compound, symmetry, method, result
MgPtIn2, No. 63, r²SCAN, "electrons per atom (filled shells, Pt 5d) 9.1; band centre from the Fermi level (filled shells, Pt 5d) -3.60 eV; electrons per atom (filled shells, In 5s) 1.2; band centre from the Fermi level (filled shells, In 5s) -5.99 eV; electrons per atom (filled shells, In 5p) 2.4; band centre from the Fermi level (filled shells, In 5p) -3.49 eV"
BaPt3AuGa, No. 187, r²SCAN, quadrupole coupling size (Ga) 41.1 MHz; highest NQR line (Ga) 20.5 MHz
Y2Zn16Si, No. 160, r²SCAN, unscreened plasma energy of free electrons 4.25 eV; least unscreened plasma energy over polarisations 3.98 eV; lowest plasmon 12.99 eV; sunlight absorbed by an opaque piece 35 %; daylight through a 10 nm film 11 %; width of hyperbolic range 0.00 eV
V2IrPd3, No. 25, r²SCAN, states at the Fermi level 0.73 per eV per atom
BaHfSeS2, No. 123, r2SCAN+rVV10, computed least direct gap 1.17 eV; computed band gap with spin-orbit coupling 0.71 eV
Y2Rh4Cu2B, No. 139, r²SCAN, mean interband ε2 from 800 to 2500 nm 20
Ti2Ir5AlB2, No. 127, r²SCAN, net moment 0.00 μB per atom
Ni4CdP3, No. 44, r²SCAN, states at the Fermi level 0.41 per eV per atom
Cs3CrO4, C2, r2SCAN+U, magnetisation 0.062 T
NiRu4Ir4, I4/mmm, r²SCAN, reflectance (450 nm) 73 %; reflectance (550 nm) 76 %; reflectance (633 nm) 78 %; reflectance (650 nm) 78 %
MgAl2O4, Pnma, r²SCAN, electron mass (along b) 0.37 m_e; electron mass (along a) 0.40 m_e; electron mass (along c) 0.43 m_e
BaAu2GaAl, No. 129, r²SCAN, plasma frequency 4.45 eV; rms Fermi velocity 5.61 ×10⁵ m/s; resistivity times mean free path 15.3 ×10⁻¹⁶ Ω m²; lowest plasma frequency 3.09 eV; highest plasma frequency 4.99 eV; resistivity times mean free path along best axis 12.0 ×10⁻¹⁶ Ω m²
Cs2OsBr2F4, Fmmm, r2SCAN+rVV10, electron mass (along a) 4.6 m_e; electron mass (along b) 18 m_e
Ca3Fe4Si4, I-43m, r²SCAN, nearest neighbours (Fe–Si) 2.33 Å; nearest neighbours (Ca–Si) 3.01 Å
CaYTeSe, No. 160, r2SCAN+rVV10, field gradient's asymmetry (Se) 0.00
CaPtTeO6, No. 149, r²SCAN, electron mass (in the ab plane) 2.5 m_e; electron mass (along c) 4.5 m_e